{"formula": "copper tin sulfide Cu2SnS4", "sg": "R-3m", "xc": "r2SCAN meta-GGA", "atomic volume [A^3/atom]": 19.3}
{"formula": "ordered Cs0.75Na0.25Sn", "sg": "C2/c", "xc": "DFT (PBE)", "mass density [g/cm^3]": 3.48, "atomization energy per atom [eV per atom]": 2.27}
{"formula": "La3CuO5Cl", "sg": "P4/nmm", "xc": "r2SCAN+rVV10", "atomic volume [A^3/atom]": 15.7}
{"formula": "ZnGa2SnAs4", "sg": "I-4", "xc": "HSE06 hybrid DFT", "computed energy band gap [eV]": 0.88}
{"formula": "palladium lead sulfide Pd3Pb2S2", "sg": "R-3m", "xc": "DFT (PBEsol)", "computed energy band gap [eV]": 0.00}
{"formula": "tin oxide SnO", "sg": "R3c", "xc": "optB86b-vdW", "mass density [g/cm^3]": 5.56, "energy relative to competing phases [meV/atom]": 205, "measured": "SnO (tetragonal, P4/nmm): density 6.45 g/cm³ (298 K)"}
{"formula": "Cs2P4O11", "sg": "P1", "xc": "r2SCAN meta-GGA", "atomic volume [A^3/atom]": 18.3}
{"formula": "calcium actinium vanadium oxide CaAcV2O6", "sg": "Pmc21", "xc": "r2SCAN meta-GGA", "atomic volume [A^3/atom]": 11.7}